Calculations on a surface Hf atom (bonded to 6 O, and to N of the adsorbate; 0.9 Å below the adsorbate-free surface's top heavy atom; one of 2 alike) beside intact adsorbed Sn(NMe2)4 on pristine (-111) facet of m-HfO2 (coverage 0.76 per nm²) with HSE06 ΔSCF on r²SCAN+rVV10 geometries (remark: its lab check passed, but had no case like this; its calibration, in a metal, may not carry over; less sure for a transition metal in a compound) yield a binding energy Eb of the hafnium 4f7/2 level with respect to the vacuum level of the surface without adsorbates (calibrated to one measured line) of 21.34 eV.